Simulation summary

[r2SCAN] monoclinic hafnium(IV) oxide, Ni_Hf, M_tot = 1 μ_B at q = -1, M_tot = 2 μ_B at q = -2 (remark: the spin is unsure; the host also self-traps holes; from an extrapolated curve; such barriers missed their lab check, and real ones can be far lower): Eb,p (classical, CC diagram, q = -2 before capture) = 0.03 eV
[r2SCAN] alpha-quartz SiO2 (space group P3221), vacancy of Si, net spin 0 μB at charge 0 and 1 μB at charge -1, in a metastable form at charge -1 (remark: a lower electronic state was found; one charge is never the lowest (negative U); one vibration describes it poorly; from an extrapolated curve; such barriers missed their lab check, and real ones can be far lower): height of the crossing point above the initial-state minimum in the configuration coordinate diagram, electron capture at q = 0 = 0.04 eV, Marcus barrier for electron capture in charge state 0 = 0.00 eV, Marcus barrier for hole capture in charge state -1 = 0.00 eV
[r2SCAN] c-elemental silicon, Ti_Si, M_tot = 0 μ_B at q = 0, M_tot = 1 μ_B at q = -1 (remark: one charge would lose its carrier to a band; such barriers missed their lab check, and real ones can be far lower): height of the crossing point above the initial-state minimum in the configuration coordinate diagram, electron capture at q = 0 = 0.03 eV, Marcus barrier for electron capture in charge state 0 = 0.03 eV
[HISS] indium gallium zinc oxide (space group P2/m, no. 10), Vac_O-Sn_In pair, ordered cations, In-site coordination 6 O (2.19 Å mean) and O-site coordination 3 In + 1 Zn (2.12 Å mean), magnetic moment 1 μB at charge +2 and 0 μB at charge +1 (remark: one charge is never the lowest (negative U); the pair isn't bound at some charges; such barriers missed their lab check, and real ones can be far lower): height of the crossing point above the initial-state minimum in the configuration coordinate diagram, electron capture at q = +2 = 0.05 eV, Marcus barrier for electron capture in charge state +2 = 0.02 eV, Eb,p (classical, CC diagram, q = +1 before capture) = 0.44 eV, Marcus barrier for hole capture in charge state +1 = 0.46 eV